Computed values

## tetragonal Mo$_{5}$B$_{3}$(114) (space group I4/mcm, No. 140)
r2SCAN meta-GGA results
E$_{surf}$: 3.19 J/m²

## Hf5MnRu4 (space group P4/mmm), (105) surface
r2SCAN meta-GGA results
E$_{surf}$: 2.29 J/m²

## cubic Bi$_{13}$O$_{20}$(110) (space group I23, No. 197)
r2SCAN meta-GGA results
E$_{surf}$: 0.48 J/m²

## Cd2Sn2SbP3 (space group C2), (110) surface
r2SCAN+rVV10 results
E$_{surf}$: 0.79 J/m²

## tetragonal Cd$_{3}$ZnSe$_{4}$(110) (space group I$\bar{4}$2m, No. 121)
r2SCAN+rVV10 results
E$_{surf}$: 0.49 J/m²

## monoclinic FeCo$_{6}$Ga$_{3}$(10$\bar{2}$) (space group P2$_{1}$/m, No. 11)
r2SCAN meta-GGA results
E$_{surf}$: 1.86 J/m²

## Ru2VGe (space group Fm-3m), (111) surface
r2SCAN meta-GGA results
E$_{surf}$: 2.24 J/m²

## tetragonal La$_{2}$Ir$_{4}$ZnGe$_{3}$(103) (space group P$\bar{4}$m2, No. 115)
r2SCAN meta-GGA results
E$_{surf}$: 1.39 J/m²

## tetragonal PbGe$_{3}$(110) (space group P$\bar{4}$m2, No. 115)
r2SCAN+rVV10 results
E$_{surf}$: 0.78 J/m²

## orthorhombic PTO (PbTiO$_{3}$) (space group Amm2, No. 38), (102) face
r2SCAN meta-GGA results
E$_{surf}$: 0.95 J/m²

## Ni15BeSi24 (space group P3m1), (0001) surface, no spin
r2SCAN meta-GGA results
E$_{surf}$: 1.79 J/m²

## matlockite-type barium chloride fluoride(001)
r2SCAN meta-GGA results
E$_{surf}$: 0.24 J/m²

## orthorhombic zinc germanate (Zn$_{2}$GeO$_{4}$) (space group Pnma, No. 62), (011) face
r2SCAN meta-GGA results
E$_{surf}$: 0.84 J/m²

## orthorhombic YMoO$_{3}$(100) (space group Pnma, No. 62)
r2SCAN meta-GGA results
E$_{surf}$: 1.59 J/m²

## tetragonal Y$_{2}$Mn$_{3}$RuGe$_{4}$(001) (space group P$\bar{4}$m2, No. 115)
r2SCAN meta-GGA results
E$_{surf}$: 1.53 J/m²

## orthorhombic La$_{3}$Ni$_{3}$Si$_{7}$(120) (space group Amm2, No. 38), non-spin-polarized
r2SCAN meta-GGA results
E$_{surf}$: 1.39 J/m²

## CaCu2SnSe4 (space group I-4), (101) surface
r2SCAN meta-GGA results
E$_{surf}$: 0.34 J/m²

## Ta2NbB2 (space group P4/mbm), (221) surface
r2SCAN meta-GGA results
E$_{surf}$: 3.37 J/m²

## RuGa3 (space group P42/mnm), (111) surface
r2SCAN meta-GGA results
E$_{surf}$: 1.39 J/m²

## monoclinic InHf$_{6}$N$_{3}$(20$\bar{1}$) (space group P2$_{1}$/m, No. 11)
DFT (PBEsol) results
E$_{surf}$: 1.55 J/m²

## trigonal Y$_{3}$Zn$_{2}$Al(01$\bar{1}$1) (space group P$\bar{3}$m1, No. 164)
r2SCAN+rVV10 results
E$_{surf}$: 1.41 J/m²

## B20 RuGe(100)
r2SCAN meta-GGA results
E$_{surf}$: 1.77 J/m²

## triclinic RhTe$_{7}$Se$_{32}$(1$\bar{1}$0) (space group P1, No. 1)
r2SCAN+rVV10 results
remark: perhaps lowered by a distortion
E$_{surf}$: 0.22 J/m²

## hexagonal Nb$_{2}$Cu$_{3}$Ga(10$\bar{1}$3) (space group P6$_{3}$/mmc, No. 194)
r2SCAN meta-GGA results
E$_{surf}$: 2.08 J/m²

## tetragonal LuGa$_{3}$(NO$_{2}$)$_{4}$(NO$_{3}$)$_{16}$(101) (space group I$\bar{4}$, No. 82)
r2SCAN+rVV10 results
remark: may be polar
E$_{surf}$: 0.27 J/m²

## L12 VRh$_{3}$(211)
r2SCAN meta-GGA results
E$_{surf}$: 2.77 J/m²

## hexagonal SrIn$_{2}$P$_{2}$(21$\bar{3}$0) (space group P6$_{3}$/mmc, No. 194)
r2SCAN meta-GGA results
E$_{surf}$: 0.80 J/m²

## Tb2Ti2O7 (space group Fd-3m), (110) surface
r2SCAN meta-GGA results
E$_{surf}$: 1.31 J/m²

## tetragonal Sc$_{4}$TaRu$_{5}$(105) (space group P4/mmm, No. 123)
r2SCAN meta-GGA results
E$_{surf}$: 2.24 J/m²

## B2 ScCu (space group Pm-3m), (221) surface
r2SCAN meta-GGA results
E$_{surf}$: 1.53 J/m²

## monoclinic Cr$_{3}$Ir$_{7}$(11$\bar{1}$) (space group C2/m, No. 12)
r2SCAN meta-GGA results
E$_{surf}$: 3.00 J/m²

## orthorhombic Ni$_{7}$Pt$_{3}$(015) (space group Pmm2, No. 25)
r2SCAN meta-GGA results
E$_{surf}$: 1.85 J/m²